Computed values

A sheet of CoAlCl6 in C2 (1 layer) was studied in HLE17, where its ionization potential equals 9.27 eV.

Within r²SCAN, a (11$\bar{2}$0) slab of TlSbTeO$_{6}$ in P312 (10.6 Å film) is found to have an ionization potential of 7.48 eV.

A (110) slab of BeTlCl$_{3}$ in C2/m (13.5 Å film) was studied in HSEsol, where its ionization potential equals 7.72 eV.

A 2D form of Ta$_{3}$TeI$_{7}$ in P6$_{3}$mc (1 layer) was studied in rVV10 (remark: doubtful), where its ionization potential equals 5.24 eV.

A (11$\bar{2}$0) slab of InSbTe$_{2}$ in R3m (6.4 Å film) was studied in sX-LDA, where its ionization potential equals 4.55 eV.

Within GGA-PBEsol, a slab model of the (001) surface of Na$_{2}$TiO$_{3}$ (about 8 Å thick) is found to have an ionization potential of 5.03 eV.

A slab model of the (100) surface of CaMgSb$_{2}$ (about 9 Å thick ({100} on the underlying tetragonal axes), with Zn for the outermost Mg) was studied in DFT-LDA, where its ionization potential equals 4.35 eV.

Within optB88-vdW, the (11-20) surface of BaTlAs in P3m1 (11.5 Å film) is found to have an ionization potential of 3.70 eV.

Within BEEF-vdW, a (100) slab of Zr$_{2}$PtGe$_{2}$ in P4/mbm (6.5 Å film) is found to have an ionization potential of 3.94 eV.

Within LAK, a 2D form of O3-NiO$_{2}$ (2 layers) is found to have an ionization potential of 8.83 eV.

Within vdW-DF-cx, a (100) slab of Y$_{2}$VAsO$_{8}$ in I$\bar{4}$m2 (7.1 Å film) is found to have an ionization potential of 7.44 eV.

Within SCAN+rVV10, a (0001) slab of AcAt$_{3}$ in P6$_{3}$/m (9.8 Å film) is found to have an ionization potential of 5.90 eV.

A slab model of the (100) surface of BeZn$_{2}$Te$_{3}$ (about 8 Å thick ({110} on the underlying cubic axes), with O for the outermost Te) was studied in HISS, where its ionization potential equals 6.92 eV.

Within r²SCAN, a 2D form of Y$_{2}$GeCl$_{2}$ in R$\bar{3}$m (1 layer) is found to have an ionization potential of 4.39 eV.

A 2D form of Sn$_{5}$S$_{6}$Se$_{4}$ in C2/m (2 layers) was studied in DFT-LDA, where its ionization potential equals 6.35 eV.

Within r2SCAN+rVV10, a (110) slab of Ti$_{2}$FePtSb$_{2}$ in I$\bar{4}$2d (8.5 Å film) is found to have an ionization potential of 4.47 eV.